Formula, Space group, System, Theory, Remark, Result, lab value
orthorhombic InGa₅P₆, "Pmm2, no. 25", "substitutional Al on the Ga site (Al_Ga) (site 1 of 3), 3.33% Al", HSE06, -, calculated largest gap near EF 2.163 eV; calculated gap between the highest occupied and lowest unoccupied levels 2.163 eV, -
kyanite (Al₂SiO₅), "P1̄, no. 2", "substitutional Be on the Si site (Be_Si) (site 1 of 2), 1 in 4", B1WC, -, calculated largest gap near EF 5.662 eV; calculated gap between the highest occupied and lowest unoccupied levels 0.517 eV; net spin magnetization integrated over the cell 2 Bohr magnetons; maximum local spin moment 0.556 Bohr magnetons, "undoped Al2SiO5 (kyanite, P-1): band gap = 9.4 eV (300 K, normal-incidence specular reflectance)"
MgSn₃O₄, -, "neutral Mg monovacancy (V_Mg) in a sheet, 32-atom cell", LDA, -, calculated largest gap near EF 1.771 eV; calculated gap between the highest occupied and lowest unoccupied levels 0.283 eV, -
rhombohedral Mg₂Y₃CrS₈, "R3̄m, no. 166", "neutral H interstitial defect (Hᵢ), 28-atom cell", HSEsol, -, calculated largest gap near EF 1.631 eV; calculated gap between the highest occupied and lowest unoccupied levels 0.000 eV; net spin magnetization integrated over the cell 7 Bohr magnetons; maximum local spin moment 3.443 Bohr magnetons, -
triclinic Ga₈Te₃Se₄S, "P1, no. 1", -, HSE06+D3(BJ), -, calculated largest gap near EF 1.055 eV; calculated gap between the highest occupied and lowest unoccupied levels 1.055 eV, -
monoclinic CaV₂O₅, "P2₁/m, no. 11", "substitutional Ag on the vanadium site (Ag_V), 1 in 8", HSE06, -, calculated largest gap near EF 1.302 eV; calculated gap between the highest occupied and lowest unoccupied levels 1.302 eV; net spin magnetization integrated over the cell 2 Bohr magnetons; maximum local spin moment 0.770 Bohr magnetons, -
monoclinic Ca₂ScBiO₆, "P2₁/c, no. 14", -, r2SCAN+D3(BJ), -, calculated largest gap near EF 2.754 eV; calculated gap between the highest occupied and lowest unoccupied levels 2.754 eV, -
monoclinic YClBr₂, "C2/m, no. 12", "substitutional Te on the Br site (Te_Br), 1 in 16", RS-DDH, doubtful, calculated largest gap near EF 3.143 eV, -